crystal  symmetry  system  functional  remark  result
D019 Ti3Sn  P63/mmc  Pb substituting for Sn, 16.7% Pb  r2SCAN meta-GGA  -  electronic DOS in a window of about ±0.4 eV centered on the Fermi energy 1.125 states/eV per atom
orthorhombic NbMoPd<sub>4</sub>(110) surface  Pmmm  6.8 Å film  r2SCAN meta-GGA  -  surface formation energy 1.97 J/m2
orthorhombic BaPdCl<sub>4</sub>  Pbcn  Pd-site Cu (Cu<sub>Pd</sub>), 1 in 4  HSE12s  -  calculated largest spacing between adjacent energy levels near the Fermi level 3.495 eV; calculated HOMO-LUMO gap 3.495 eV; net spin magnetisation per cell 1 Bohr magnetons; highest spin magnetic moment among all atomic sites 0.720 Bohr magnetons
monoclinic HfNb<sub>2</sub>Ga<sub>3</sub>  P2/m  -  HSE06 hybrid DFT  -  electronic DOS in a window of about ±0.4 eV centered on the Fermi energy 0.351 states/eV per atom
tetragonal MgZrRuRh  P4mm  -  DFT (PBEsol)  -  electronic DOS in a window of about ±0.4 eV centered on the Fermi energy 0.489 states/eV per atom
trigonal TiMo<sub>3</sub>Si<sub>2</sub>C<sub>6</sub>  P3m1  Ti-site Zr (Zr<sub>Ti</sub>), 1 in 4  r2SCAN+SOC  -  substitutional energy 0.55 eV
rhombohedral ThOHCl  R-3m  -  r2SCAN meta-GGA  doubtful: it includes the strain energy of another functional's geometry  ΔE<sub>f</sub> -2.58 eV/atom
orthorhombic TaW<sub>3</sub>Mo<sub>8</sub>(001) surface  Immm  14.2 Å film  DFT (PBEsol)  -  electronic DOS in a window of about ±0.2 eV centered on the Fermi energy 0.787 states/eV per atom